Computed values

When Cu2CdSiTe2Se2 [C2, no. 5] is calculated with r2SCAN with spin-orbit coupling, the overall share of the valence edge's spins on one axis in r2SCAN is 98 %, the spin splitting at the conduction edge in r2SCAN is 0.000 meV, the linear coefficient of the conduction edge's spin splitting in r2SCAN is 0.30 eV Å, the share of Rashba's pattern in the conduction edge's spins in r2SCAN is 84 %, the share of the conduction edge's spins on one axis in r2SCAN is 70 % and the overall share of the conduction edge's spins on one axis in r2SCAN is 70 %.